At the ωB97M-V//ωB97X-D3(BJ) level, the gas-phase dissociation SiMe2(OiPr)⁻ → SiMe2 + OiPr⁻ (remark: not checked against measurements) shows a ΔE of dissociation at 0 K of 3.02 eV.
According to r2SCAN with semicore states, a Zn atom (bonded to 4 O at 1.90 to 2.05 Å) in amorphous In-Zn mixed oxide with a molar In-to-Zn ratio of 1:2 (defect-free, quenched sample 2) (remark: such values missed their lab check; a learned potential made the glass) has a QCC C_Q for Zn-67 of -22.4 MHz.
According to DD-PBE0 on HSE06 geometries, B on Si's site next to S on Si's site in diamond cubic Si (Fd-3m) (charge 0, spin 1/2, about C3v symmetry, nucleus: Si with 4 Si at 2.35 to 2.36 Å, 3.41 Å from the atom with the most spin, mean of 3 alike) (remark: probably depends on the cell's size; the isotropic part lacks core polarization) has a ²⁹Si Fermi contact term of -30.1 MHz and an anisotropic ²⁹Si hyperfine constant b (A∥ = a + 2b) of -1.58 MHz.
According to a collision-limit estimate on ωB97M-V//PBE0-D3(BJ), the gas-phase reaction Zn(MeCp)2 → Zn(MeCp) + MeCp (remark: not checked against measurements) has a log10(k∞,max/s⁻¹) at 200 °C of -6.8, a log10(k∞,max/s⁻¹) at 300 °C of -2.1 and a log10(k∞,max/s⁻¹) at 400 °C of 1.2.
According to LC-ωPBE-D3(BJ)/SMD//B3LYP-D4, the aqueous cleavage of the Si-O bond of Si(OH)3-OSiH3 (a cluster model of SiO2) by HF (2 further explicit waters, etchant at 1 mol/L, associative path) (remark: this method missed its lab check) has a free energy of activation ΔG_act (25 °C, max. rise from reactants or any prior minimum) of 67.0 kJ mol⁻¹ and a log10 of the Eyring rate constant per bond (s⁻¹) at 25 °C and 1 M etchant of 1.1.
According to PBEsol on HSE06 geometries, a F–B defect pair (Fᵢ–B(C)) in 4H-silicon carbide (4H polytype, charge +1, spin 1/2, on the quasi-cubic site of C, about Cs symmetry, nucleus: Si with 3 C at 1.84 to 1.87 Å and 1 B at 2.08 Å, 2.08 Å from the atom with the most spin) has a Voronoi atomic spin population ρ of 0.118 electrons.
At the hybrid DFT (HSE06) level, Os at the Si position in α-quartz silica (#154) (in its lowest form at each charge) (remark: the spin is unsure; not checked against measurements) shows an E(+/0) - E_VBM of 3.13 eV, a pressure coefficient of ε(+1/0) − E_V of 19 meV/GPa and a ∂(E_CBM − ε(+1/0))/∂P of 86 meV/GPa.
At the DFT (PBEsol) level, ScNi₂Ga (#225) (remark: not checked against measurements) shows a squared Drude plasma energy of 28.6 eV².